ZnO, Tc substituting for Zn, charge +2, spin 1/2, about Cs symmetry, nucleus: Zn with 4 O at 1.91 to 2.19 Å, 3.02 Å from the atom with the most spin by DD-PBE0 on HSE06 geometries (remark: the ground state is unsure; the isotropic part lacks core polarization) => isotropic ⁶⁷Zn hyperfine coupling a 17.5 MHz, axial ⁶⁷Zn hyperfine coupling b (A∥ = a + 2b) 0.47 MHz